DFT results

Formula; Functional; Remark; Result
Al0.5625Ga0.4375N/GaN on GaN(10−10); HSE06+SOC; -; "electron barrier from Al₀.₅₆₂₅Ga₀.₄₃₇₅N into GaN -0.558 eV; calculated energy gap of Al₀.₅₆₂₅Ga₀.₄₃₇₅N 4.12 eV; calculated energy gap of GaN 3.22 eV"
InₓGa₁₋ₓP (x = 0.4375)/GaAs₁₋ₓPₓ (x = 0.0625) heterojunction on GaAs₀.₉₃₇₅P₀.₀₆₂₅(001); HSE06+SOC; -; "electron barrier from In₀.₄₃₇₅Ga₀.₅₆₂₅P into GaAs₀.₉₃₇₅P₀.₀₆₂₅ -0.155 eV; hole barrier from In₀.₄₃₇₅Ga₀.₅₆₂₅P into GaAs₀.₉₃₇₅P₀.₀₆₂₅ -0.444 eV; calculated energy gap of In₀.₄₃₇₅Ga₀.₅₆₂₅P 1.98 eV; calculated energy gap of GaAs₀.₉₃₇₅P₀.₀₆₂₅ 1.38 eV"
ZnTe/CdₓMg₁₋ₓSe (x = 0.75) heterojunction on Hg₀.₆₂₅Cd₀.₃₇₅Se(001); HSE06+SOC; -; "electron barrier from ZnTe into Cd₀.₇₅Mg₀.₂₅Se -1.06 eV; hole barrier from ZnTe into Cd₀.₇₅Mg₀.₂₅Se 0.944 eV; calculated energy gap of ZnTe 1.92 eV; calculated energy gap of Cd₀.₇₅Mg₀.₂₅Se 1.80 eV"
ZnₓCd₁₋ₓTe (x = 0.125)/Hg₀.₃₁₂₅Mg₀.₆₈₇₅S₀.₃₁₂₅Te₀.₆₈₇₅ heterojunction on Zn₀.₂₅Cd₀.₇₅Te(001); HSE06+SOC; -; "electron barrier from Zn₀.₁₂₅Cd₀.₈₇₅Te into Hg₀.₃₁₂₅Mg₀.₆₈₇₅S₀.₃₁₂₅Te₀.₆₈₇₅ -0.0382 eV; hole barrier from Zn₀.₁₂₅Cd₀.₈₇₅Te into Hg₀.₃₁₂₅Mg₀.₆₈₇₅S₀.₃₁₂₅Te₀.₆₈₇₅ 0.280 eV; calculated energy gap of Zn₀.₁₂₅Cd₀.₈₇₅Te 1.30 eV; calculated energy gap of Hg₀.₃₁₂₅Mg₀.₆₈₇₅S₀.₃₁₂₅Te₀.₆₈₇₅ 1.55 eV"
AlₓGa₁₋ₓAs (x = 0.0625)/AlₓGa₁₋ₓAs (x = 0.1875) heterojunction on GaAs(001); HSE06+SOC; -; "electron barrier from Al₀.₀₆₂₅Ga₀.₉₃₇₅As into Al₀.₁₈₇₅Ga₀.₈₁₂₅As 0.0870 eV; hole barrier from Al₀.₀₆₂₅Ga₀.₉₃₇₅As into Al₀.₁₈₇₅Ga₀.₈₁₂₅As 0.0735 eV; calculated energy gap of Al₀.₀₆₂₅Ga₀.₉₃₇₅As 1.37 eV; calculated energy gap of Al₀.₁₈₇₅Ga₀.₈₁₂₅As 1.53 eV"
Mg₀.₃₇₅Cd₀.₁₂₅Zn₀.₅O/CdₓZn₁₋ₓO (x = 0.125) heterojunction on Cd₀.₁₂₅Zn₀.₈₇₅O(10−10); HSE06+SOC; -; "electron barrier from Mg₀.₃₇₅Cd₀.₁₂₅Zn₀.₅O into Cd₀.₁₂₅Zn₀.₈₇₅O -0.465 eV; calculated energy gap of Mg₀.₃₇₅Cd₀.₁₂₅Zn₀.₅O 2.96 eV; calculated energy gap of Cd₀.₁₂₅Zn₀.₈₇₅O 2.13 eV"
In₀.₈₇₅Ga₀.₁₂₅As₀.₈₇₅Sb₀.₁₂₅/GaSb heterojunction on GaSb(001); HSE06+SOC; -; "electron barrier from In₀.₈₇₅Ga₀.₁₂₅As₀.₈₇₅Sb₀.₁₂₅ into GaSb 0.868 eV; hole barrier from In₀.₈₇₅Ga₀.₁₂₅As₀.₈₇₅Sb₀.₁₂₅ into GaSb -0.421 eV; calculated energy gap of In₀.₈₇₅Ga₀.₁₂₅As₀.₈₇₅Sb₀.₁₂₅ 0.143 eV; calculated energy gap of GaSb 0.589 eV"
GaAs/Al0.375Ga0.625As on GaAs(001); HSE06+SOC; -; "electron barrier from GaAs into Al₀.₃₇₅Ga₀.₆₂₅As 0.293 eV; hole barrier from GaAs into Al₀.₃₇₅Ga₀.₆₂₅As 0.216 eV; calculated energy gap of GaAs 1.30 eV; calculated energy gap of Al₀.₃₇₅Ga₀.₆₂₅As 1.81 eV"
GaAs/In0.6875Al0.25Ga0.0625As0.4375P0.5625 on GaAs(001); HSE06+SOC; -; "electron barrier from GaAs into In₀.₆₈₇₅Al₀.₂₅Ga₀.₀₆₂₅As₀.₄₃₇₅P₀.₅₆₂₅ -0.00322 eV; hole barrier from GaAs into In₀.₆₈₇₅Al₀.₂₅Ga₀.₀₆₂₅As₀.₄₃₇₅P₀.₅₆₂₅ 0.237 eV; calculated energy gap of GaAs 1.30 eV; calculated energy gap of In₀.₆₈₇₅Al₀.₂₅Ga₀.₀₆₂₅As₀.₄₃₇₅P₀.₅₆₂₅ 1.54 eV"
LaGaO₃/KₓAg₁₋ₓTaO₃ (x = 0.5) heterojunction on BaTiO₃(001); a dielectric-dependent hybrid+SOC; this method failed a lab check: barrier for electrons; electron barrier from LaGaO₃ into K₀.₅Ag₀.₅TaO₃ -1.66 eV
β-(AlₓGa₁₋ₓ)₂O₃ (x = 0.125)/β-Al₁.₂₅In₀.₅Ga₀.₂₅O₃ heterojunction on β-Al₀.₂₅Ga₁.₇₅O₃(010); a dielectric-dependent hybrid+SOC; -; "electron barrier from β-Al₀.₂₅Ga₁.₇₅O₃ into β-Al₁.₂₅In₀.₅Ga₀.₂₅O₃ 0.150 eV; calculated energy gap of β-Al₀.₂₅Ga₁.₇₅O₃ 5.31 eV; calculated energy gap of β-Al₁.₂₅In₀.₅Ga₀.₂₅O₃ 5.61 eV"
GaAs/InₓAl₁₋ₓP (x = 0.1875) heterojunction on GaAs₀.₈P₀.₂(001); HSE06+SOC; -; "electron barrier from GaAs into In₀.₁₈₇₅Al₀.₈₁₂₅P -0.189 eV; hole barrier from GaAs into In₀.₁₈₇₅Al₀.₈₁₂₅P 0.958 eV; calculated energy gap of GaAs 1.35 eV; calculated energy gap of In₀.₁₈₇₅Al₀.₈₁₂₅P 2.12 eV"